Computed values

formula  space group  system  method  remark  result
ilmenite NiTiO3  R-3  -  PBEsol+SOC  not the ground state  calculated E$_{gap}$ 0.81 eV
Ba$_3$ZnN$_2$O  P4/mmm  -  r2SCAN meta-GGA  -  mean atomic volume 22.1 Å³ per atom
MoNiGa  Imma  -  GGA-PBEsol  without LO-TO splitting  highest optical phonon frequency at Γ 412 cm-1
MoWO$_6$  P$\bar{1}$  -  BEEF-vdW  -  mean atomic volume 14.1 Å³ per atom
Ba$_2$Cu$_3$AgO$_4$  C2/m  +2% uniaxial strain along [010]  r2SCAN+rVV10  -  mean atomic volume 16.9 Å³ per atom
In$_3$GaAs$_3$Sb  Pm  -  PET-OMat-S (machine-learned potential)  -  lowest optical-branch frequency at the BZ center (negative for an imaginary mode) 32.72 cm-1
Ti$_2$PtNiGe$_2$  R3m  +2% uniaxial strain along [0001]  HSE06 hybrid DFT  -  calculated direct gap E$_g$,dir 1.650 eV
B$_4$N$_2$PAs  R3m  +1.6% uniaxial strain along [11-20]  AM05  -  N(E) within ~0.2 eV of E$_F$ 0.024 states/eV per atom
CdZn$_5$S$_4$Se$_2$  P3m1  -  GGA-PBEsol  doubtful  total (electronic + ionic) dielectric constant 9.8
Sc$_9$NiPd$_2$  Immm  -  PET-OMat-S (machine-learned potential)  -  S-wave velocity of the polycrystalline material 2.698 km s⁻¹; Debye characteristic temperature from elastic data 325.1 K
Cu$_2$HgSiS$_4$  Pc  +4.5% shear strain between [001] and [010]  HSE06 hybrid DFT  -  calculated E$_{gap}$ 1.94 eV
Co$_4$Pd  Immm  -  EAM (force field)  -  mean atomic volume 12.0 Å³ per atom
TlSbF$_6$ (thallium hexafluoroantimonate)  C2/m  -  HSE06 hybrid DFT  -  calculated direct gap E$_g$,dir 5.633 eV
In$_5$Al$_2$As$_7$  R3m  -  r2SCAN meta-GGA  -  mass per unit volume 5.100 g/cm3; average nearest-neighbour interatomic distance 2.558 Å; lattice parameter a 4.230 Å; c-axis length 72.65 Å; mean distance d$_{avg}$ of the 4 nearest atoms from the As site 2.593 Å
Ba$_2$PdCuAl$_6$  R$\bar{3}$m  -  r2SCAN+rVV10+SOC  -  formation enthalpy -0.38 eV per atom
Li$_2$MgBrCl$_3$  Amm2  -  r2SCAN meta-GGA  -  ω$_{max}$(Γ) of the simulation cell 368.9 cm-1; enthalpy of mixing ΔH$_{mix}$ from the Cmmm end members Li$_2$MgBr$_4$ and Li$_2$MgCl$_4$ 6.298 meV per atom
Be$_2$Mg$_2$Se$_3$S  Cm  -  PET-MAD-S 1.6+D3(BJ) (machine-learned potential)  -  polycrystalline shear modulus in the Voigt-Reuss-Hill approximation 31.38 GPa; isotropic Young's modulus in the Voigt–Reuss–Hill (VRH) scheme 81.01 GPa; Voigt-Reuss-Hill Poisson ratio ν$_{VRH}$ 0.291; longitudinal sound speed in the polycrystalline material 5.552 km s⁻¹; S-wave velocity of the polycrystalline material 3.015 km s⁻¹; Debye characteristic temperature from elastic data 367.9 K
InSb$_3$STe$_5$  Pm  -  MACE-MPA-0+D3(BJ) (machine-learned potential)  -  mean atomic volume 30.0 Å³ per atom
Co$_2$SbAsSe$_2$  P2$_1$  -  PET-MAD-S 1.6 (machine-learned potential)  -  lowest optical-branch frequency at the BZ center (negative for an imaginary mode) 110.1 cm-1
Mg$_5$ZnTe$_6$  P$\bar{3}$1m  +2% uniaxial strain along [0001]  HSE06 hybrid DFT  -  calculated E$_{gap}$ 0.52 eV
SiSn  Pmma  +3.6% biaxial strain in the (001) plane  HSE06 hybrid DFT  -  mean atomic volume 27.9 Å³ per atom
Mo$_2$RuIr$_5$Al$_4$  I4/mmm  -0.8% uniaxial strain along [100]  BEEF-vdW  -  calculated E$_{gap}$ 0.00 eV
YbHgSn  P6$_3$mc  +2% biaxial strain in the (0001) plane  r2SCAN+SOC  doubtful  N(E) within ~0.2 eV of E$_F$ 3.479 states/eV per atom
Cd$_2$Pb$_2$SSe$_3$  P3m1  -  DFT-LDA  -  CBM effective mass 0.26 m_e